Simulation summary

compound; case; functional; remark; initial-state EB(defective) − EB(pristine) for In 3d, averaged over 2 atoms 2.9 Å from the defect center [eV]; initial-state EB(defective) − EB(pristine) for In 3d, averaged over 2 atoms 4.4 Å from the defect center [eV]; initial-state In 3d core-level binding energy shift relative to the pristine crystal for an atom 4.9 Å from the defect center [eV]
bixbyite In2O3; defect pair of a vacant indium site and zirconium replacing indium (VIn–ZrIn), defect charge -2, sites: In (6 × O at 2.18 Å) and In (6 × O at 2.13–2.23 Å); r2SCAN meta-GGA; such values missed their lab check, which had only other elements; -0.79; -0.98; -1.00